Simulation summary

Calculations on an ordered monolayer of the carboxylic acid C11H5F17O2 (R-COOH → RCOO* + ½ H2, R = 1H,1H,2H,2H-perfluorodecyl) on pristine Ag(111) (grafting density 3.47 molecules/nm², 1 per simulation cell) with r2SCAN+rVV10 on rev-vdW-DF2 geometries (remark: not checked against measurements) yield a ΔE$_{rxn}$ per molecule (vs uncoated surface + gas, negative if favourable) of -1.33 eV and a substrate workfunction (WF) before SAM deposition of 4.51 eV.

With PBEsol on r2SCAN geometries, we obtain for Ge on V's site in V2N [P-31m] (rich limits set by the pure elements or spontaneous vacancies, ignoring other compounds) (remark: not checked against measurements) a defect formation energy of dissolved Ge, V-rich chemical potentials, bulk Ge reference of 3.35 eV and a defect formation energy of dissolved Ge, N-rich chemical potentials, bulk Ge reference of 1.67 eV.

Calculations on SiH2Cl2 adsorbed on GaN(0001), with H on three in four of the top Ga atoms (coverage 0.95 per nm², reacted: split into SiH2Cl (on Ga and H) and Cl (on Ga), 1 Si-Cl bond opened) with rev-vdW-DF2//r2SCAN+rVV10 (remark: not checked against measurements; the slab has an unscreened polarization field; other products may be lower) yield an energy of reactive adsorption from the gas phase, negative for exothermic adsorption of -1.04 eV.

With r2SCAN+rVV10, we obtain for the band of the Al-O stretch of OH bonded to two Al (mixed with the bend of OH bonded to two Al; one mode per cell) at the reacting site before the step O-H* + (O)2MoF4* → (O)3MoF3* + HF (earlier: MoF6 binds at O-H and loses F as HF, then the grafted group loses F as HF to another O-H) on hydroxylated α-Al$_2$O$_3$(0001) (15.3 bridging OH/nm²) (in-plane cell area of 1.4 nm²) (remark: not checked against measurements; less sure, as it couples to atoms that were held) an out-of-plane IR intensity per cell of 2.0 km/mol.

With r2SCAN ΔSCF on r2SCAN+rVV10 geometries, we obtain for a Si atom (bonded to 3 H and N, and to N of the surface) of intact adsorbed SiH3(NMe2) on bare TiN(100) (coverage 0.86 per nm²) (remark: its lab check passed, but had no case like this) a binding energy of the Si 2p3/2 photoemission line (zero at the Fermi level, calibrated using one measured line) of 101.68 eV.

Calculations on the surface reaction SiH$_2$I$_2$_ad → SiHI$_2$_ad + H_ad on Si-terminated WSi$_2$(112) (tetragonal phase) in the presence of 5.6 coadsorbed I per nm² (in-plane cell area 1.24 nm²) with RPBE//rev-vdW-DF2 (remark: not checked against measurements; the surface itself rearranges; the layer rearranges into a higher form than its reference, and a lower one may exist; the layer has a lower arrangement that the search missed; may include a further rebuilding of the surface) yield a surface reaction energy ΔE, each adsorbate in its own cell of 1.36 eV.

Calculations on the H$_{i}$-O$_{N}$ associate in β-Si$_3$N$_4$ [P6$_3$/m] (at the N site with 3 Si neighbors (average distance 1.74 Å), spin moment 0 μB in the -2 charge state and 1 μB in the -3 charge state, with the -2 charge state in a metastable structure) with HSE (remark: it has rearranged away from the named sites; one charge is never the lowest (negative U); the pair isn't bound at some charges) yield a (-3/-2) triple acceptor level above the valence band of 5.54 eV and a (-3/-2) triple acceptor level below the conduction band of 0.22 eV.

Calculations on the band of the Hf-O stretch of OH bonded to Hf (mixed with the motion of the slab's own bonds; the highest in wavenumber of 3 such; one mode per cell) at the reacting site before the step Hf-O-H* + TiCl4 → Hf-O-TiCl3* + HCl (earlier: HfCl4 binds at O-H and loses Cl as HCl, then H2O replaces the grafted group's Cl with OH, releasing HCl (three times)) on α-cristobalite SiO2(101) with 4.9 single silanols per nm² (1.6 nm² cell) with GGA-PBEsol yield a mean internuclear distance r of the bonds taking part in the stretch of 1.915 Å.

With ωB97X-D3(BJ), we obtain for an intermediate of the gas-phase ligand exchange Co(tmeda)Cl2 + AlH(CH3)2 → CoH(tmeda)Cl + Al(CH3)2Cl (quartet, with both the old and the new bonds; tmeda: tetramethylethylenediamine) a ΔS(298 K, 1 bar) relative to separated reactants of -183.2 J/(mol K), an internuclear distance R(Co–Al) of the additional bond between the two reactant fragments of 2.80 Å, a MBO(Co–Al) for the additional bond between reactants 1 and 2 of 0.21, a Σq_Hirshfeld (atoms of reactant 1) of 0.15 e and an α minus β electron population on the first reactant's atoms of 2.93.

Calculations on Ge on Mo's site in Mo3Al [Pm-3n] with r²SCAN yield a QTAIM atomic charge q(Ge) of -0.70 e, a Ge magnetic moment of 0 μ_B, a V$_{rel}$ of 1.1 Å3, a minimum Ge-Mo distance of 2.50 Å and a minimum Ge-Al distance of 2.77 Å.

With r2SCAN+rVV10//rev-vdW-DF2, we obtain for H elimination from adsorbed CH$_4$ to adsorbed CH$_3$ on Si-terminated Mo$_3$Si(110) already carrying 7.4 CH$_3$/nm² (in-plane cell area 1.35 nm²) (remark: the same calculation in rev-vdW-DF2 missed its lab check on clean surfaces' barriers; the layer rearranges into a lower form than its reference; the layer has a lower arrangement that the search missed; the barrier may be too high, as the path starts above the reactants' lowest state; the layer rearranges into a higher form than its reference, and a lower one may exist) an E$_a$,rev (from separately adsorbed products) of 0.49 eV.

With HSE, we obtain for the V$_{Al}$-Ca$_{Al}$ associate in wurtzite AlN [P6$_3$mc] (net spin moment: 2 μB for charge -2, 1 μB for charge -3, metastable defect configuration for charge -2) (remark: the pair isn't bound at some charges; such values missed their lab check) a photoluminescence linewidth at 0 K for recombination of a conduction-band electron with the defect in charge state -2 of 0.54 eV.

With rev-vdW-DF2, we obtain for the reaction HCHO* → CH2* + O* on Mo(110) precovered with 6.2 Br per nm² (1.12 nm² cell) a C–O distance in the transition state, breaking bond of 1.80 Å, a ν‡ (magnitude of the imaginary frequency, fixed slab) of 512 cm⁻¹, a Bader charge on the adsorbate in the transition state (net) of -1.17 e and an E$_{ZPE}$(TS) − E$_{ZPE}$(IS) of -0.07 eV.

With r²SCAN, we obtain for an O atom (bonded to 2 In, 1 Ga and 1 Zn; 2.95 Å from the defect) at an O vacancy holding two H (charge +2; as one H on metal and a hydroxyl; the missing O was bonded to 2 In, 1 Ga and 1 Zn; nearest metals In at 2.2 Å, Zn at 2.2 Å, In at 2.3 Å, Ga at 2.3 Å and In at 3.4 Å) in a-InGaZnO (In:Ga:Zn = 5:1:3) (remark: such values missed their lab check; a learned potential made the glass) a ¹⁷O quadrupole coupling constant (C_Q) of -2.23 MHz and a quadrupolar asymmetry of 0.66.

Calculations on an O atom (bonded to 1 In and 2 Ga; 3.75 Å from the defect) at an O vacancy (charge 0; the missing O was bonded to 2 In and 1 Ga; nearest metals Ga at 1.6 Å, In at 1.9 Å, In at 2.6 Å, Ga at 3.1 Å and In at 3.6 Å) in amorphous In-Ga-O with In:Ga = 2:1 with LAK on r2SCAN geometries (remark: such values missed their lab check; a learned potential made the glass; the sign means little, as η is near 1) yield a ¹⁷O quadrupole coupling constant (C_Q) of -4.17 MHz.

With harmonic transition-state theory on r2SCAN+rVV10//rev-vdW-DF2, we obtain for the reaction Ta((CH3)3CN)(HN(CH3)2)(N(CH3)2)2(NH)* → Ta((CH3)3CN)(N(CH3)2)2(NH)* + HN(CH3)2* on N-terminated ε-TaN(10-11) (remark: the same calculation in rev-vdW-DF2 missed its lab check on barriers; only an estimate, as no saddle converged) a base-10 logarithm of the forward reaction rate constant in s⁻¹ at 200 °C of 6.7, a base-10 logarithm of the forward reaction rate constant in s⁻¹ at 300 °C of 7.8, a base-10 logarithm of the forward reaction rate constant in s⁻¹ at 400 °C of 8.6 and a log10(k$_{rev}$/s⁻¹) at 300 °C, per site at unit coverages of -9.4.